Calculated properties

InGaZnO4 in the amorphous state, O atom (bonded to 2 In and 1 Zn; 2.96 Å from the defect) at an O vacancy holding two H (charge 0; as two H on metals; the missing O was bonded to 2 In, 1 Ga and 1 Zn; nearest metals In at 2.1 Å, Zn at 2.2 Å, Ga at 2.3 Å, In at 2.6 Å and Zn at 3.0 Å) | LAK on r2SCAN geometries (remark: such values missed their lab check; a learned potential made the glass) | NQCC C_Q for ¹⁷O: 4.78 MHz